We ran HSE06 on orthorhombic MnFePtNi5 [Amm2] (+1% uniaxial strain along [100]) and found that its theoretical VBM–CBM gap is 0.00 eV. We ran MACE-MPA-0 (machine-learned potential) on tetragonal Mo2RhNi [P4/mmm] and found that its atomic volume is 14.0 Å3/atom. We ran PBEsol on trigonal In7GaN5As3 [P3m1] and found that its atomic volume is 19.0 Å3/atom. We ran rigid-ion Morse (force field) on Mg2Zn3O5 [Imm2] and found that its atomic volume is 11.8 Å3/atom.